Simulation summary

compound & symmetry & functional & result \\
\hline
MgCdTeSe & R3m & DFT (r2SCAN) & rms displacement along one axis (Mg, 0 K) 6.3 pm; rms displacement along one axis (Mg, 300 K) 13.8 pm; rms displacement along one axis (Se, 0 K) 4.7 pm; rms displacement along one axis (Se, 300 K) 12.8 pm; rms displacement along one axis (Cd, 0 K) 4.8 pm; rms displacement along one axis (Cd, 300 K) 15.8 pm \\
ZnCd3Te4 & I-42m & DFT (r2SCAN) & rms displacement along one axis (Zn, 0 K) 5.1 pm; rms displacement along one axis (Zn, 300 K) 13.5 pm; rms displacement along one axis (Cd, 0 K) 4.8 pm; rms displacement along one axis (Cd, 300 K) 14.6 pm; rms displacement along one axis (Te, 0 K) 4.2 pm; rms displacement along one axis (Te, 300 K) 12.2 pm \\
InY3O6 & R-3 & DFT (r2SCAN) & rms displacement along one axis (O, 0 K) 5.5 pm; rms displacement along one axis (O, 300 K) 7.9 pm; rms displacement along one axis (Y, 0 K) 3.4 pm; rms displacement along one axis (Y, 300 K) 6.6 pm; rms displacement along one axis (In, 0 K) 3.2 pm; rms displacement along one axis (In, 300 K) 6.5 pm \\
TiZrBa2O6 & Fm-3m & DFT (r2SCAN) & rms displacement along one axis (Ba, 0 K) 3.5 pm; rms displacement along one axis (Ba, 300 K) 7.4 pm \\
luzonite-type Ga3InAs4 & - & DFT (r2SCAN) & rms displacement along one axis (Ga, 0 K) 4.4 pm; rms displacement along one axis (Ga, 300 K) 9.5 pm; rms displacement along one axis (As, 0 K) 4.1 pm; rms displacement along one axis (As, 300 K) 8.8 pm; rms displacement along one axis (In, 0 K) 4.0 pm; rms displacement along one axis (In, 300 K) 9.9 pm \\
9R-BaSiO3 & - & DFT (r2SCAN) & rms displacement along one axis (O, 0 K) 5.2 pm; rms displacement along one axis (O, 300 K) 7.0 pm; rms displacement along one axis (Si, 0 K) 4.1 pm; rms displacement along one axis (Si, 300 K) 5.9 pm; rms displacement along one axis (Ba, 0 K) 3.3 pm; rms displacement along one axis (Ba, 300 K) 6.7 pm \\
α-P3N5 & C2/c & DFT (r2SCAN) & rms displacement along one axis (N, 0 K) 5.5 pm; rms displacement along one axis (N, 300 K) 8.2 pm; rms displacement along one axis (P, 0 K) 3.7 pm; rms displacement along one axis (P, 300 K) 5.6 pm \\
ZnSrBaP2 & Cmc21 & DFT (r2SCAN) & rms displacement along one axis (P, 0 K) 5.2 pm; rms displacement along one axis (P, 300 K) 9.3 pm; rms displacement along one axis (Zn, 0 K) 5.0 pm; rms displacement along one axis (Zn, 300 K) 11.4 pm; rms displacement along one axis (Sr, 0 K) 4.2 pm; rms displacement along one axis (Sr, 300 K) 9.4 pm \\